Simulation summary

PET-OMat-S (machine-learned potential) predicts that a two-dimensional (2D) nanosheet of Bi$_{6}$Te$_{5}$SSe$_{3}$ has a ΔH$_{f}$ of -0.3 eV/atom. PBEsol gives Mg3Tm (Pm-3m) a ΔH$_{f}$ of 0.0 eV/atom. PW91 predicts that BaMoAs$_{2}$O$_{8}$ (C2/m) has a ΔH$_{f}$ of -1.7 eV/atom. r2SCAN+SOC gives LiAgF4 (P21/c) (remark: doubtful: it includes the strain energy of another functional's geometry) a ΔH$_{f}$ of -1.9 eV/atom. r²SCAN gives CaSn$_{3}$S$_{4}$ (Pm$\bar{3}$m) a ΔH$_{f}$ of -0.9 eV/atom. PBE predicts that MgZnCdO$_{3}$ (Cm) has a ΔH$_{f}$ of -1.7 eV/atom. r2SCAN+D3(BJ) predicts that InSe (R3m) (remark: doubtful: it includes the strain energy of another functional's geometry) has a ΔH$_{f}$ of -0.7 eV/atom. In experiments on InSe (R3m), the formation enthalpy is -118 kJ/mol (rhombohedral, 298 K). PBE gives CdZn3SeSTe2 (Cm) a ΔH$_{f}$ of -0.5 eV/atom.